DFT results

GGA-PBEsol run on N diffusion along the Σ3 (111)[1-10] symmetric tilt grain boundary in bcc Mo (remark: the same calculation in r2SCAN missed its lab check) finished: E_segr vs the solute in its ground-state site in bulk Mo (<0 = bound) = -2.42 eV